DFT results

When Ba2BiTaO6 (R-3) (at 2 GPa) is calculated with DFT (PBEsol), the absorption edge at α = 10 μm⁻¹ is 3.086 eV, the reflectance (589 nm) is 19.49 %, the index of refraction at 589 nm is 2.581, the absorption index k at 589 nm is 0.000, the index of refraction at 193 nm is 1.914 and the absorption index k at 193 nm is 1.316.
We ran r²SCAN+D3(BJ) on C4Br6 (C2/m) and found that its average distance from the Br site to its first coordination shell is 1.960 angstrom.
We ran r²SCAN+D3(BJ) on C6Br3I3 (No. 15) and found that its ρ is 3.868 g/cc, its average nearest-neighbour interatomic distance is 1.696 angstrom, its lattice parameter a is 8.611 angstrom, its lattice constant b is 16.78 angstrom, its lattice parameter c is 8.233 angstrom and its ∠(a, c) of the conventional cell is 90.83 °.
We ran HSE06 hybrid DFT on Cs2AuBi (No. 63) (+3% biaxial strain in the (100) plane) and found that its lattice parameter a is 11.81 angstrom, its lattice constant b is 8.352 angstrom, its lattice parameter c is 7.719 angstrom, its ρ is 5.861 g/cc, its average nearest-neighbour interatomic distance is 3.281 angstrom and its minimum first-shell distance around Bi is 2.760 angstrom.
When Zr2Rh2GaAl (No. 187) is calculated with r2SCAN meta-GGA, the ρ is 8.118 g/cc, the average nearest-neighbour interatomic distance is 2.663 angstrom, the lattice parameter a is 4.490 angstrom, the lattice parameter c is 5.682 angstrom and the ⟨d⟩ from the Zr site to its 14 NNs is 2.940 angstrom.
When Mn2SeTe (No. 59) (+3% biaxial strain in the (001) plane) is calculated with r2SCAN meta-GGA (remark: not the ground state), the lattice parameter a is 4.113 angstrom, the lattice constant b is 5.878 angstrom, the lattice parameter c is 7.879 angstrom, the ρ is 5.517 g/cc, the average nearest-neighbour interatomic distance is 2.792 angstrom and the minimum first-shell distance around Mn is 2.738 angstrom.
We ran DFT (PBEsol) on CrRh2Sn (No. 225) and found that its lattice parameter a is 6.208 angstrom, its ρ is 10.45 g/cc and its average nearest-neighbour interatomic distance is 2.688 angstrom.
When Zr4CN (No. 65) is calculated with LAK (remark: doubtful: it includes the strain energy of another functional's geometry), the ΔE_f is -0.99 eV/atom.
When AlGeTaO6 (No. 102) (+1% uniaxial strain along [001]) is calculated with HSE06 hybrid DFT, the atomic volume is 10.0 Å³/atom.
We ran HSE06+D3 on GeCl3F3Si (No. 12) (at 2 GPa) and found that its atomic volume is 21.0 Å³/atom.
When CsRbK2Sr4Bi4 (I4mm) is calculated with DFT (PBEsol), the absorption edge at α = 10 μm⁻¹ is 1.703 eV, the reflectance (589 nm) is 36.64 %, the index of refraction at 589 nm is 3.754, the absorption index k at 589 nm is 1.048, the index of refraction at 193 nm is 0.720 and the absorption index k at 193 nm is 1.050.
We ran MACE-MPA-0 (machine-learned potential) on V2Pd3Pt3 (No. 69) and found that its ΔE_f is -0.35 eV/atom.
When Fe3B (triiron boride) (No. 121) (-1.5% biaxial strain in the (001) plane) is calculated with HSE06 hybrid DFT, the magnetization M is 1.89 Bohr magnetons per atom.
When SbCl5 (antimony pentachloride) (No. 14) (at 2 GPa) is calculated with r²SCAN+D3(BJ), the longest Cl bond length in the first coordination shell is 2.597 angstrom and the volume strain ε_V is -11.08 %.
When Sc4IrCoNi2 (No. 166) is calculated with r2SCAN meta-GGA (remark: doubtful: it includes the strain energy of another functional's geometry), the ΔE_f is -0.60 eV/atom.
We ran AM05 on Sr4Cr2C (No. 141) (remark: not the ground state) and found that its magnetization M is 1.53 Bohr magnetons per atom.
When C6H5FN2 (No. 2) is calculated with HISS, the calculated E_gap is 4.88 eV.
We ran r2SCAN meta-GGA on Bi2CF2 (P-3m1) (remark: doubtful: it includes the strain energy of another functional's geometry) and found that its ΔE_f is -0.63 eV/atom.
When VPt2Ge (No. 139) (on the lattice of VNi2Ge) is calculated with DFT (PBEsol), the average nearest-neighbour interatomic distance is 2.525 angstrom and the ⟨d⟩ from the Pt site to its 12 NNs is 2.556 angstrom.
When 3R-YCuO2 (+3% biaxial strain in the (0001) plane) is calculated with PET-OMAD-S+D3(BJ) (machine-learned potential), the strain energy per atom is 15.99 meV atom⁻¹ and the average in-plane normal stress (+ tensile, − compressive) is 5.485 GPa.
We ran SevenNet-0 (machine-learned potential) on Mg2GePbP4 (No. 82) and found that its ΔE_f is -0.17 eV/atom.
We ran mBEEF on Te2SeSO8 (No. 8) (-0.8% uniaxial strain along [100]) and found that its calculated min. direct gap is 3.575 eV.
We ran PET-OMat-S (machine-learned potential) on Cu8SnGe (No. 89) (-0.5% uniaxial strain along [110]) and found that its strain energy per atom is 0.124 meV atom⁻¹ and its uniaxial stress (+ tensile, − compressive) is -0.536 GPa.
We ran SevenNet-0 (machine-learned potential) on YAu2Ga2 (No. 129) and found that its incompressibility is 93 GPa.